RPBE gives diffusion of the Si self-interstitial along the coincidence interface of tetragonal WSi2(110) with N-terminated TiN(111) (domain-matched at 4:9 surface unit cells, 0.2° twist, TiN carrying strains of 1.2% and 0.4%) (remark: the same calculation in r2SCAN missed its lab check; an idealized interface) a defect segregation energy with respect to bulk WSi2 (negative = bound) of -5.97 eV.
DFT (r2SCAN) gives diffusion of the Si self-interstitial along the (103)[010] symmetric tilt grain boundary in C11b WSi2 (remark: not checked against measurements) a defect segregation energy with respect to bulk WSi2 (negative = bound) of -1.71 eV.